DFT (r2SCAN) predicts that Mg₄Rh₇As₆ (100) [Im-3m] has an E_surf of 1.42 J/m².
DFT (r2SCAN) gives the (11-22) surface of Hf5NiSn3 [P63/mcm] (no spin) an E_surf of 1.58 J/m².
DFT (r2SCAN) predicts that Gd₈Al₇MoO₂₄ (02-3) [P-1] has an E_surf of 1.55 J/m².
r2SCAN+rVV10 gives HgSnBi₂ (001) [Pmmn] an E_surf of 0.46 J/m².
r2SCAN+rVV10 predicts that MgZn₃Se₄ (100) [P-43m] has an E_surf of 0.68 J/m².
DFT (r2SCAN) predicts that Cu₁₆Cd₇GeSi₈Se₂₄S₈ (110) [Cm] (remark: may be polar) has an E_surf of 0.51 J/m².
DFT (r2SCAN) gives orthorhombic barium metaniobate (201) [C222₁] an E_surf of 0.98 J/m².
r2SCAN+rVV10 gives the (001) surface of BaCuScTe3 [Cmcm] an E_surf of 0.59 J/m².
DFT (r2SCAN) predicts that c-zirconium dioxide (110) (remark: perhaps lowered by a distortion) has an E_surf of 1.33 J/m². Experimentally, ZrO2 (monoclinic, P21/c) has a mean surface energy of 1.9 J/m² (surface enthalpy, derived from calorimetric data).
r2SCAN+U+rVV10 predicts that PdNb₂O₆ (111) [C2/c] (remark: perhaps lowered by a distortion) has an E_surf of 0.85 J/m².
DFT (r2SCAN) predicts that Cu₈In₇RhSe₈S₈ (11-1) [C2] has an E_surf of 0.47 J/m².
DFT (r2SCAN) gives Sr₈Pd₂₃TaO₃₂ (100) [Imm2] an E_surf of 1.56 J/m².
r2SCAN+rVV10 gives the (02-21) surface of Mg3Al2Se6 [R3] an E_surf of 0.63 J/m².
r2SCAN+rVV10 gives AuSn₃Se₂ (0001) [P-3m1] an E_surf of 0.40 J/m².
r2SCAN+rVV10 predicts that Cd₃Te₂Se (001) [I-4m2] has an E_surf of 0.45 J/m².
DFT (r2SCAN) gives the (11-1) surface of NaAg15Cd8Si8S32 [P1] an E_surf of 0.22 J/m².
r2SCAN+rVV10 gives CaCd₃S₄ (331) [P-43m] (remark: may be polar) an E_surf of 0.72 J/m².
DFT (r2SCAN) predicts that B2 MgPd (211) has an E_surf of 1.37 J/m².
DFT (r2SCAN) gives the (11-20) surface of Zr6AlTe2 [P-62m] an E_surf of 1.35 J/m².
r2SCAN+rVV10 gives the (111) surface of Mg2Si [Fm-3m] an E_surf of 0.77 J/m².
DFT (r2SCAN) predicts that Ti₃W (10-1) [P2₁/m] has an E_surf of 1.89 J/m².
DFT (r2SCAN) predicts that the (001) surface of MnIr5 [C2/m] has an E_surf of 2.32 J/m².
DFT (r2SCAN) predicts that Ti₅Ge₂Si₂ (201) [Cmce] has an E_surf of 1.78 J/m².
DFT (r2SCAN) predicts that Ta₃Ru₄Cu (110) [Im-3m] has an E_surf of 2.63 J/m².